Relaxed structures from a DFT study of Nb on Si's site at the Si core of the Frank partial of vacancy type in SiC (P63mc)

They can include metastable forms and reference structures, such as a clean host or a free molecule. Learned potentials proposed many of the starting structures, and made any amorphous part.

The defect in the dipole's cell (C360NbSi359, net moment 1 μB), relaxed in r2SCAN:
720
Lattice="15.9459 -19.0004 0.0069 16.0182 19.0004 0.1043 0 0 12.3107" pbc="T T T"
C 15.935 -9.075 0.032
Si 19.472 -8.436 0.047
C 14.197 -6.489 0.049
C 21.251 -8.997 0.051
C 19.481 -6.547 0.066
Si 15.983 -5.93 0.064
Si 21.236 -5.867 0.069
C 16.035 -4.058 0.096
C 21.253 -3.999 0.085
C 10.713 -3.708 0.065
Si 17.798 -3.436 0.099
Si 12.552 -3.337 0.097
C 17.88 -1.561 0.134
Si 16.137 -0.933 0.147
Si 21.344 -0.917 0.105
C 21.155 0.904 0.139
Si 19.47 1.562 0.142
C 8.989 2.862 0.118
C 19.47 3.432 0.124
Si 10.733 3.744 0.15
Si 21.223 4.016 0.105
Si 16.027 4.059 0.14
C 10.687 5.602 0.113
Si 7.116 5.744 0.066
C 16.008 5.932 0.116
C 21.264 5.869 0.094
Si 12.456 6.373 0.115
Si 17.767 6.577 0.107
C 7.125 7.652 0.064
C 12.467 8.252 0.095
C 17.766 8.468 0.089
Si 10.659 8.679 0.086
Si 15.99 9.08 0.089
C 10.663 10.56 0.067
C 12.696 -1.511 0.176
Si 10.984 -0.871 0.229
C 16.127 0.933 0.177
Si 14.389 1.551 0.197
C 14.291 3.41 0.154
C 11.047 0.917 0.287
Si 9.226 1.022 0.394
Si 6.356 0.231 1.224
C 4.494 -0.356 1.35
C 8.001 -3.317 1.407
Si 4.459 -2.304 1.422
Si 0.789 0.323 1.436
C 25.28 0.42 1.376
C 16.78 -16.754 1.478
C 18.615 -14.201 1.523
C 13.225 -14.044 1.512
Si 15.023 -13.492 1.521
Si 20.403 -13.519 1.549
C 15.037 -11.572 1.546
C 9.725 -11.109 1.525
Si 13.279 -10.829 1.542
C 7.945 -8.386 1.506
Si 11.513 -8.15 1.542
C 6.167 -5.672 1.48
Si 7.972 -5.223 1.465
C 2.63 -2.9 1.451
Si 24.275 -1.109 1.499
Si 27.158 0.527 1.535
C 6.348 2.285 1.48
Si 2.661 2.877 1.474
C 20.399 -11.589 1.574
Si 18.605 -10.997 1.563
C 18.598 -9.096 1.58
C 13.264 -8.934 1.557
C 23.924 -8.749 1.602
Si 16.829 -8.457 1.576
Si 22.117 -8.307 1.595
C 16.847 -6.566 1.6
C 22.118 -6.438 1.606
C 11.521 -6.266 1.557
Si 18.613 -5.935 1.608
Si 13.341 -5.833 1.59
Si 23.866 -5.715 1.601
C 18.654 -4.059 1.633
C 13.402 -3.983 1.632
C 23.848 -3.893 1.597
Si 15.186 -3.418 1.64
Si 20.405 -3.401 1.631
Si 9.82 -3.012 1.607
Si 25.507 -2.994 1.592
C 29.113 -2.936 1.58
C 30.898 -0.308 1.554
Si 22.078 1.545 1.559
C 27.351 2.508 1.588
Si 29.172 3.019 1.594
Si 8.037 3.305 1.631
C 22.051 3.386 1.637
Si 23.864 3.756 1.609
C 8.028 5.216 1.617
C 23.922 5.625 1.611
C 18.638 5.937 1.649
Si 25.742 5.984 1.619
Si 9.775 6.095 1.644
Si 20.412 6.517 1.637
C 9.796 7.979 1.627
Si 7.98 8.371 1.605
C 15.122 8.423 1.632
C 20.415 8.398 1.623
Si 23.993 8.722 1.616
Si 13.328 8.94 1.63
Si 18.654 9.082 1.624
C 13.319 10.84 1.61
C 18.641 10.98 1.608
Si 11.511 11.295 1.604
Si 22.203 11.418 1.605
Si 16.858 11.635 1.606
C 11.498 13.211 1.593
C 16.842 13.557 1.589
Si 13.22 14.089 1.588
Si 18.64 14.176 1.581
Si 14.975 16.755 1.566
C 15.283 -1.553 1.684
C 20.509 -1.534 1.665
Si 13.554 -0.916 1.714
Si 18.741 -0.932 1.674
C 13.572 0.926 1.746
C 18.711 0.935 1.72
Si 16.964 1.566 1.716
C 11.679 3.32 1.7
C 16.894 3.441 1.681
Si 13.409 3.99 1.689
Si 18.636 4.064 1.667
C 13.371 5.841 1.658
Si 15.124 6.538 1.652
C 9.953 -1.18 1.797
Si 11.831 1.506 1.801
C 8.767 -0.07 2.042
C 7.285 -0.559 2.609
Si 7.182 -2.509 2.901
Si 3.566 0.306 2.923
C 14.038 -16.696 3.021
Si 15.869 -16.1 3.024
Si 8.847 -7.849 3.044
C 8.834 -5.949 3.021
Si 5.314 -4.945 3.011
C 5.348 -3.001 2.971
C 1.721 -0.324 2.963
C 3.585 2.237 3.004
Si 5.403 2.908 3.028
C 15.91 -14.174 3.054
Si 17.709 -13.557 3.066
Si 12.363 -13.316 3.054
C 17.715 -11.637 3.095
C 12.374 -11.395 3.075
Si 15.939 -10.971 3.089
Si 21.263 -10.887 3.121
Si 10.632 -10.575 3.066
C 15.935 -9.074 3.109
C 21.252 -8.997 3.128
C 10.598 -8.681 3.074
Si 14.177 -8.369 3.102
Si 19.474 -8.434 3.124
Si 24.798 -8.044 3.142
C 14.198 -6.489 3.126
C 19.486 -6.542 3.144
C 24.801 -6.171 3.141
Si 15.984 -5.93 3.141
Si 21.241 -5.862 3.147
Si 10.662 -5.573 3.095
Si 26.526 -5.275 3.138
C 10.712 -3.708 3.142
Si 23.015 -3.314 3.135
C 26.5 -3.339 3.134
Si 28.172 -2.329 3.117
C 23.216 -1.396 3.131
C 28.084 -0.28 3.078
Si 29.97 0.351 3.094
Si 26.487 3.264 3.13
C 5.381 4.871 3.08
Si 7.115 5.744 3.143
C 7.125 7.652 3.142
C 10.663 10.561 3.145
C 21.304 10.851 3.146
C 15.974 10.983 3.149
Si 14.175 11.552 3.146
Si 19.539 11.59 3.144
C 14.149 13.493 3.13
C 19.53 13.509 3.124
Si 15.931 14.189 3.125
C 15.906 16.117 3.107
Si 17.73 16.752 3.092
C 16.037 -4.058 3.173
C 21.269 -3.987 3.163
Si 17.8 -3.435 3.176
Si 12.551 -3.337 3.175
C 17.884 -1.561 3.208
Si 16.139 -0.935 3.223
Si 21.394 -0.915 3.201
Nb 24.006 0.999 3.192
Si 19.601 1.575 3.238
C 8.989 2.862 3.195
C 24.634 3.056 3.152
C 14.295 3.41 3.231
C 19.495 3.431 3.21
Si 10.733 3.744 3.227
Si 21.244 4.007 3.198
Si 16.032 4.059 3.218
C 26.582 5.216 3.154
C 10.687 5.603 3.19
C 16.009 5.932 3.194
C 21.274 5.862 3.179
Si 23.076 6.329 3.153
Si 12.456 6.374 3.192
Si 17.769 6.576 3.186
C 23.075 8.206 3.154
C 12.467 8.252 3.172
C 17.767 8.467 3.167
Si 10.659 8.679 3.164
Si 21.322 8.96 3.158
Si 15.991 9.08 3.167
C 12.695 -1.512 3.253
Si 10.983 -0.871 3.306
C 16.134 0.93 3.252
C 21.428 0.943 3.269
Si 14.395 1.55 3.273
C 11.045 0.917 3.364
Si 9.224 1.022 3.472
Si 6.355 0.231 4.301
C 4.494 -0.356 4.427
Si 7.972 -5.223 4.542
C 8.001 -3.317 4.485
C 2.63 -2.9 4.529
Si 4.459 -2.304 4.5
Si 0.793 0.323 4.515
C 16.782 -16.753 4.556
C 18.615 -14.2 4.601
C 13.228 -14.043 4.589
Si 15.026 -13.491 4.596
Si 20.404 -13.519 4.626
C 15.038 -11.572 4.623
C 9.728 -11.101 4.603
Si 18.606 -10.997 4.64
Si 13.28 -10.828 4.616
C 13.264 -8.934 4.633
C 7.944 -8.384 4.583
Si 11.512 -8.15 4.618
C 11.521 -6.266 4.634
C 6.166 -5.671 4.557
C 30.904 -0.307 4.636
C 25.422 0.344 4.631
Si 27.265 0.5 4.625
C 6.348 2.285 4.558
Si 2.662 2.877 4.552
Si 14.979 16.755 4.646
C 20.4 -11.589 4.652
C 18.598 -9.095 4.657
C 23.924 -8.749 4.68
Si 16.83 -8.457 4.653
Si 22.117 -8.308 4.672
C 16.848 -6.566 4.677
C 22.118 -6.438 4.684
Si 18.614 -5.935 4.685
Si 13.34 -5.833 4.666
Si 23.866 -5.718 4.681
C 18.657 -4.058 4.708
C 13.401 -3.984 4.709
C 23.848 -3.894 4.682
Si 15.185 -3.418 4.717
Si 20.408 -3.398 4.707
Si 9.819 -3.012 4.684
Si 25.52 -3.015 4.681
C 29.117 -2.937 4.66
C 20.516 -1.528 4.734
Si 24.262 -1.155 4.727
Si 18.748 -0.932 4.744
C 27.362 2.504 4.667
Si 29.182 3.021 4.668
Si 8.037 3.305 4.708
Si 23.867 3.808 4.675
C 8.027 5.216 4.694
C 23.922 5.658 4.696
C 13.37 5.841 4.734
C 18.641 5.936 4.727
Si 25.746 5.996 4.69
Si 9.775 6.095 4.721
Si 15.124 6.538 4.728
Si 20.414 6.517 4.718
C 9.796 7.979 4.705
Si 7.98 8.372 4.683
C 15.122 8.424 4.709
C 20.416 8.398 4.7
Si 23.993 8.725 4.694
Si 13.328 8.941 4.707
Si 18.654 9.082 4.702
C 13.319 10.84 4.688
C 18.641 10.98 4.686
Si 11.511 11.295 4.683
Si 22.203 11.419 4.683
Si 16.858 11.635 4.684
C 11.498 13.212 4.673
C 16.842 13.557 4.667
Si 13.222 14.087 4.667
Si 18.64 14.176 4.659
C 15.282 -1.554 4.758
Si 13.553 -0.916 4.789
C 13.571 0.925 4.819
C 18.749 0.936 4.772
Si 16.985 1.566 4.775
C 11.68 3.32 4.777
C 16.901 3.44 4.757
C 22.065 3.399 4.767
Si 13.409 3.99 4.765
Si 18.643 4.062 4.752
C 9.952 -1.18 4.874
Si 11.83 1.505 4.876
Si 22.157 1.576 4.935
C 8.766 -0.07 5.119
C 7.284 -0.559 5.686
C 5.348 -3.001 6.049
Si 7.183 -2.509 5.979
C 1.722 -0.324 6.043
Si 3.567 0.306 6.001
Si 24.573 1.27 5.998
C 14.043 -16.694 6.099
Si 15.873 -16.098 6.102
C 15.911 -14.172 6.131
Si 17.71 -13.556 6.143
Si 12.378 -13.301 6.131
Si 10.634 -10.571 6.143
Si 8.847 -7.848 6.122
C 8.834 -5.948 6.099
Si 5.314 -4.945 6.089
C 3.586 2.238 6.082
Si 5.403 2.908 6.106
C 17.715 -11.637 6.172
C 12.38 -11.386 6.154
Si 15.939 -10.971 6.166
Si 21.263 -10.887 6.199
C 15.935 -9.074 6.185
C 21.252 -8.997 6.206
C 10.599 -8.678 6.152
Si 14.177 -8.368 6.178
Si 19.472 -8.436 6.202
Si 24.798 -8.044 6.221
C 14.198 -6.489 6.203
C 19.482 -6.546 6.222
C 24.801 -6.172 6.22
Si 15.984 -5.93 6.218
Si 21.236 -5.868 6.226
Si 10.662 -5.572 6.173
Si 26.527 -5.275 6.222
C 16.036 -4.058 6.249
C 21.256 -3.999 6.242
C 10.712 -3.708 6.219
Si 22.995 -3.329 6.23
C 26.505 -3.342 6.22
Si 28.178 -2.333 6.201
C 23.159 -1.434 6.229
C 28.113 -0.279 6.176
Si 29.983 0.352 6.185
C 24.691 3.094 6.207
Si 26.549 3.323 6.212
C 5.381 4.871 6.158
C 26.597 5.245 6.228
Si 7.116 5.744 6.221
Si 23.071 6.341 6.234
C 7.125 7.652 6.22
C 23.073 8.214 6.234
C 12.467 8.252 6.25
C 17.767 8.467 6.244
Si 10.659 8.679 6.241
Si 21.32 8.964 6.237
Si 15.99 9.08 6.244
C 10.663 10.561 6.223
C 21.303 10.853 6.224
C 15.974 10.983 6.227
Si 14.175 11.552 6.224
Si 19.538 11.591 6.221
C 14.149 13.493 6.209
C 19.529 13.51 6.202
Si 15.931 14.189 6.204
C 15.907 16.117 6.187
Si 17.731 16.752 6.171
Si 17.8 -3.435 6.251
Si 12.551 -3.337 6.251
C 17.883 -1.56 6.277
C 12.694 -1.512 6.329
Si 16.14 -0.934 6.294
Si 21.371 -0.912 6.291
C 16.139 0.932 6.314
Si 14.397 1.55 6.342
Si 19.552 1.562 6.345
C 8.988 2.862 6.272
C 14.295 3.41 6.306
C 19.488 3.43 6.298
Si 10.732 3.744 6.303
Si 21.236 4.018 6.303
Si 16.031 4.058 6.293
C 10.687 5.603 6.267
C 16.009 5.931 6.269
C 21.269 5.871 6.266
Si 12.455 6.374 6.269
Si 17.768 6.576 6.263
Si 10.983 -0.871 6.382
C 11.044 0.917 6.439
C 21.302 0.922 6.413
Si 9.224 1.022 6.548
Si 6.356 0.231 7.38
C 4.494 -0.356 7.506
C 16.783 -16.753 7.635
C 6.166 -5.67 7.635
Si 7.972 -5.222 7.62
C 8.001 -3.316 7.563
C 2.63 -2.9 7.607
Si 4.459 -2.304 7.578
Si 0.795 0.324 7.596
C 25.26 0.461 7.599
C 6.349 2.285 7.636
Si 2.663 2.878 7.63
C 18.616 -14.2 7.679
C 13.231 -14.039 7.666
Si 15.029 -13.489 7.675
Si 20.404 -13.519 7.704
C 15.04 -11.57 7.701
C 20.4 -11.589 7.73
C 9.728 -11.097 7.68
Si 18.605 -10.997 7.718
Si 13.283 -10.824 7.696
C 18.597 -9.097 7.735
C 13.265 -8.931 7.711
Si 16.828 -8.458 7.731
C 7.945 -8.382 7.662
Si 11.513 -8.148 7.697
C 11.521 -6.265 7.712
Si 13.34 -5.833 7.744
C 29.117 -2.938 7.742
Si 24.232 -1.104 7.74
C 30.907 -0.307 7.721
Si 27.202 0.526 7.683
C 27.366 2.519 7.743
Si 29.188 3.024 7.747
C 16.842 13.557 7.745
Si 13.222 14.086 7.747
Si 18.64 14.176 7.737
Si 14.979 16.755 7.726
C 23.924 -8.75 7.758
Si 22.118 -8.308 7.75
C 16.845 -6.568 7.755
C 22.119 -6.439 7.762
Si 18.61 -5.937 7.763
Si 23.868 -5.717 7.761
C 18.648 -4.063 7.786
C 13.401 -3.983 7.786
C 23.849 -3.897 7.763
Si 15.185 -3.418 7.793
Si 20.397 -3.405 7.787
Si 9.82 -3.011 7.762
Si 25.502 -2.98 7.759
C 15.281 -1.553 7.832
C 20.49 -1.542 7.813
Si 18.731 -0.935 7.824
Si 8.037 3.305 7.786
C 16.889 3.441 7.835
C 22.085 3.37 7.834
Si 23.875 3.806 7.76
Si 13.407 3.99 7.84
Si 18.632 4.064 7.831
C 8.028 5.216 7.772
C 23.928 5.652 7.761
C 13.37 5.841 7.811
C 18.635 5.939 7.805
Si 25.75 6.004 7.77
Si 9.775 6.094 7.799
Si 15.122 6.538 7.805
Si 20.408 6.523 7.798
C 9.796 7.978 7.782
Si 7.981 8.371 7.761
C 15.122 8.424 7.786
C 20.413 8.402 7.779
Si 23.993 8.728 7.773
Si 13.328 8.94 7.785
Si 18.652 9.084 7.779
C 13.319 10.84 7.766
C 18.641 10.981 7.763
Si 11.511 11.295 7.762
Si 22.203 11.42 7.761
Si 16.858 11.636 7.762
C 11.499 13.21 7.753
Si 13.553 -0.916 7.864
C 13.57 0.926 7.89
C 18.69 0.93 7.86
Si 16.954 1.565 7.857
C 11.678 3.32 7.853
C 9.954 -1.18 7.952
Si 11.829 1.506 7.95
Si 22.168 1.526 8.011
C 8.768 -0.07 8.197
C 7.285 -0.559 8.764
C 5.348 -3.001 9.127
Si 7.183 -2.509 9.057
C 1.723 -0.324 9.122
Si 3.568 0.306 9.08
Si 24.457 1.286 9.082
C 14.039 -16.693 9.178
Si 15.871 -16.099 9.18
C 15.911 -14.173 9.209
Si 17.71 -13.557 9.221
Si 12.378 -13.299 9.21
C 17.715 -11.637 9.25
C 12.381 -11.385 9.231
Si 15.94 -10.971 9.245
Si 10.635 -10.57 9.223
C 10.6 -8.678 9.23
Si 8.847 -7.848 9.201
C 8.834 -5.948 9.177
Si 5.315 -4.945 9.167
C 28.058 -0.273 9.238
C 3.586 2.238 9.16
Si 5.403 2.908 9.184
C 5.381 4.871 9.236
Si 17.731 16.752 9.25
Si 21.263 -10.887 9.277
C 15.934 -9.075 9.264
C 21.251 -8.998 9.284
Si 14.177 -8.368 9.257
Si 19.472 -8.436 9.28
Si 24.799 -8.045 9.299
C 14.196 -6.489 9.281
C 19.481 -6.547 9.299
C 24.802 -6.174 9.298
Si 15.981 -5.931 9.296
Si 21.236 -5.868 9.303
Si 10.663 -5.572 9.251
Si 26.523 -5.27 9.298
C 16.031 -4.06 9.327
C 21.254 -4.002 9.318
C 10.713 -3.707 9.297
Si 17.794 -3.438 9.329
Si 12.553 -3.336 9.33
Si 22.992 -3.317 9.299
C 26.496 -3.341 9.295
Si 28.162 -2.333 9.275
C 23.149 -1.419 9.284
Si 29.962 0.355 9.255
C 24.692 3.104 9.279
Si 26.539 3.323 9.291
C 26.598 5.247 9.305
C 10.688 5.602 9.345
Si 7.116 5.744 9.299
C 16.005 5.933 9.347
C 21.268 5.861 9.335
Si 23.071 6.333 9.309
Si 12.456 6.373 9.347
Si 17.763 6.579 9.339
C 7.125 7.652 9.297
C 23.074 8.208 9.31
C 12.468 8.251 9.328
C 17.765 8.469 9.321
Si 10.659 8.678 9.319
Si 21.32 8.964 9.314
Si 15.989 9.081 9.322
C 10.663 10.559 9.301
C 21.304 10.853 9.302
C 15.974 10.983 9.304
Si 14.175 11.552 9.302
Si 19.538 11.591 9.299
C 14.15 13.492 9.287
C 19.53 13.51 9.28
Si 15.931 14.189 9.282
C 15.907 16.116 9.265
C 17.87 -1.565 9.357
C 12.697 -1.51 9.408
Si 16.13 -0.934 9.373
Si 21.35 -0.912 9.36
C 16.112 0.931 9.392
Si 14.381 1.551 9.42
Si 19.512 1.557 9.411
C 8.989 2.862 9.35
C 14.287 3.41 9.383
C 19.48 3.428 9.369
Si 10.733 3.743 9.381
Si 21.237 4.001 9.365
Si 16.022 4.06 9.37
Si 10.985 -0.871 9.46
C 11.048 0.918 9.518
C 21.233 0.915 9.467
Si 9.226 1.022 9.626
Si 6.356 0.231 10.457
C 8.002 -3.316 10.64
C 4.495 -0.356 10.584
C 16.78 -16.753 10.713
C 13.228 -14.04 10.744
C 7.944 -8.386 10.739
C 6.167 -5.671 10.713
Si 7.972 -5.222 10.698
C 2.631 -2.9 10.685
Si 4.459 -2.304 10.656
Si 0.788 0.324 10.671
C 25.232 0.477 10.663
C 6.349 2.285 10.713
Si 2.661 2.877 10.708
C 18.615 -14.201 10.757
Si 15.026 -13.49 10.753
Si 20.403 -13.519 10.782
C 15.039 -11.571 10.779
C 20.399 -11.589 10.807
C 9.727 -11.1 10.758
Si 18.605 -10.998 10.796
Si 13.282 -10.825 10.775
C 18.597 -9.097 10.813
C 13.265 -8.932 10.79
C 23.924 -8.75 10.835
Si 16.828 -8.459 10.809
Si 22.118 -8.308 10.828
Si 11.513 -8.149 10.776
C 16.844 -6.569 10.832
C 22.118 -6.438 10.84
C 11.521 -6.266 10.791
Si 18.608 -5.939 10.841
Si 13.34 -5.833 10.823
Si 23.867 -5.713 10.835
C 23.846 -3.893 10.835
Si 9.821 -3.011 10.84
Si 25.496 -2.971 10.833
C 29.112 -2.935 10.815
Si 24.223 -1.089 10.795
C 30.893 -0.307 10.792
Si 27.168 0.528 10.763
C 27.359 2.518 10.819
Si 29.18 3.022 10.826
Si 23.869 3.796 10.836
C 23.926 5.646 10.839
Si 25.748 5.999 10.849
Si 7.981 8.371 10.839
C 13.319 10.839 10.844
C 18.641 10.981 10.841
Si 11.511 11.295 10.837
Si 22.203 11.419 10.839
Si 16.858 11.636 10.84
C 11.498 13.209 10.827
C 16.843 13.557 10.823
Si 13.219 14.088 10.823
Si 18.64 14.176 10.815
Si 14.974 16.755 10.801
C 18.644 -4.065 10.864
C 13.401 -3.983 10.865
Si 15.185 -3.418 10.873
Si 20.393 -3.409 10.86
C 15.283 -1.552 10.916
C 20.477 -1.552 10.885
Si 13.554 -0.915 10.946
Si 18.721 -0.936 10.898
C 18.646 0.927 10.924
Si 16.929 1.566 10.929
Si 8.038 3.305 10.864
C 11.678 3.32 10.933
C 16.881 3.443 10.909
C 22.077 3.367 10.898
Si 13.407 3.989 10.921
Si 18.624 4.067 10.898
C 8.028 5.216 10.85
C 13.37 5.84 10.89
C 18.633 5.941 10.879
Si 9.776 6.094 10.877
Si 15.122 6.538 10.884
Si 20.407 6.522 10.868
C 9.796 7.978 10.86
C 15.122 8.423 10.865
C 20.413 8.401 10.854
Si 23.992 8.723 10.85
Si 13.328 8.94 10.863
Si 18.652 9.084 10.857
C 9.955 -1.18 11.029
C 13.571 0.927 10.977
Si 11.83 1.506 11.033
Si 22.139 1.513 11.016
C 8.769 -0.069 11.275
C 7.286 -0.559 11.842
Si 7.183 -2.509 12.134
Si 5.315 -4.945 12.244
C 5.348 -3.001 12.205
C 1.72 -0.325 12.197
Si 3.566 0.306 12.156
Si 24.449 1.261 12.213
C 3.585 2.237 12.237
C 14.034 -16.694 12.256
Si 15.866 -16.1 12.258
C 15.909 -14.174 12.288
Si 17.708 -13.557 12.299
Si 12.373 -13.304 12.288
C 17.714 -11.637 12.328
C 12.379 -11.388 12.308
Si 15.939 -10.972 12.323
Si 10.632 -10.575 12.301
C 10.599 -8.681 12.308
Si 14.177 -8.369 12.336
Si 8.847 -7.849 12.278
C 8.834 -5.949 12.255
Si 10.663 -5.572 12.329
Si 28.16 -2.327 12.35
C 23.141 -1.421 12.347
C 28.057 -0.273 12.314
Si 29.953 0.353 12.33
Si 5.403 2.907 12.261
C 5.381 4.871 12.314
C 15.906 16.117 12.34
Si 17.73 16.751 12.326
Si 21.263 -10.887 12.355
Si 24.798 -8.044 12.375
C 24.801 -6.173 12.373
Si 26.524 -5.272 12.37
Si 22.989 -3.316 12.368
C 26.499 -3.345 12.364
C 24.685 3.09 12.355
Si 26.529 3.313 12.368
C 26.594 5.24 12.383
Si 23.073 6.324 12.388
C 23.075 8.203 12.388
Si 21.321 8.959 12.391
C 21.304 10.85 12.379
C 15.974 10.983 12.382
Si 14.175 11.552 12.379
Si 19.539 11.59 12.377
C 14.149 13.493 12.363
C 19.53 13.509 12.357
Si 15.93 14.189 12.358
